1. HfSn2Se6 (space group #148): rVV10 (remark: doubtful: it relaxed to a cell whose proportions differ from the given one's by over 8%) mean atomic volume 26.9 A^3/atom
2. Mg2Pt9Sb (space group P4/mmm), neutral Pt vacancy (site 2 of 4), 24-atom cell: HSE06 electronic density of states near the Fermi level (within about 0.4 eV) 0.440 states/eV per atom
3. V4InC2Sb (space group #187): HISS electronic density of states near the Fermi level (within about 0.2 eV) 0.365 states/eV per atom
4. ZrMoO4 (space group #141), Ti(Zr), substitution level 1/4: r2SCAN lattice parameter along the a axis 4.974 Å, lattice parameter c 9.950 Å, ⟨d_NN⟩ (dopant site, 8-fold coordination) 2.117 Å, per-atom volume change ΔV/V_0 -2.171 %
5. WMoSSe3, ultrathin sheet: N12-SX calculated largest energy gap near the Fermi level 2.272 eV, calculated energy gap between occupied and unoccupied states 2.272 eV
6. NbW2AlN4 (space group P3m1): PBEsol electronic density of states near the Fermi level (within about 0.2 eV) 0.437 states/eV per atom
7. A-type holmium sesquioxide: HSEsol (remark: not the ground state) magnetic moment 1.60 μB/atom
8. Ti4AlSiC2 (space group P-6m2), (11-20) surface, 6.1 Å film: N12 workfunction 2.81 eV
9. Sr3PbTe4 (110) (space group #123), film thickness 6.6 Å: vdW-DF2 calculated energy gap 1.83 eV
10. MnFe2PdNi2, (110)-oriented film, approximately 7 Å thick, with Re on the outermost Mn sites: PBEsol electronic density of states near the Fermi level (within about 0.2 eV) 1.010 states/eV per atom, spin polarization ratio near the Fermi energy -38.77 %, largest on-site spin moment 3.039 μ_B
11. Co5NiAl6 (space group #71): HSE06 calculated energy gap 0.00 eV
12. fergusonite LuNbO4 (space group C2/c), In substituting for Nb, 1 in 4: PBEsol ΔE_sub 8.54 eV
13. ZrTiNbN3 (space group C2/c), (010) surface, 4.7 Å film: HSE12s (remark: doubtful: it includes the strain energy of another functional's geometry) E_surf 2.67 J m⁻²
14. 4H-germanium, Ni(Ge) (site 2 of 2), substitution level 1/32: r2SCAN calculated energy gap between occupied and unoccupied states 0.000 eV
15. Mg2Cd4Se5Te (space group #1), I(Se) (site 5 of 5), substitution level 1/20: r2SCAN lattice parameter along the a axis 4.386 Å, unit cell dimension b 7.604 Å, lattice parameter c 11.55 Å, ⟨d_NN⟩ (dopant site, 4-fold coordination) 3.031 Å, per-atom volume change ΔV/V_0 2.070 %
16. Co2PtNiAl2 (space group P4mm), (110) surface, 7.9 Å film: vdW-DF2 workfunction 5.16 eV
17. VZn8 (space group #139): r2SCAN magnetic moment 0.23 μB/atom
18. antimony sulfide bromide (space group #12), neutral Sb(S), 36-atom host supercell: r2SCAN+D3(BJ) average outward relaxation of the first-neighbor shell around the defect 0.026 Å, maximum atomic displacement in the host lattice 0.218 Å
19. In2Al2BAs5 (space group #160), Hf(In) (site 2 of 2), substitution level 1/8: HSE06 (remark: doubtful) total magnetic moment per cell 0.500 μ_B, largest on-site spin moment 0.210 μ_B
20. TaMn4Zn (space group #216): PBEsol electronic density of states near the Fermi level (within about 0.4 eV) 1.228 states/eV per atom, spin polarization ratio near the Fermi energy 16.24 %
21. InNiGe (space group F-43m), (110) surface, 4.2 Å film: LDA workfunction 4.62 eV
22. CaAl2O4 (space group P21/m), Rh substituting for Al (site 2 of 2), 1 in 8: HSE06 calculated largest energy gap near the Fermi level 4.761 eV, calculated energy gap between occupied and unoccupied states 4.761 eV
23. HfSn2PtSe8 (space group #8), ultrathin sheet, 1 ML: r2SCAN+D3(BJ) ionization energy 5.97 eV
24. PdAuIn2 (space group P4/mmm), (110) surface, 9.4 Å film: BEEF-vdW electronic density of states near the Fermi level (within about 0.2 eV) 0.403 states/eV per atom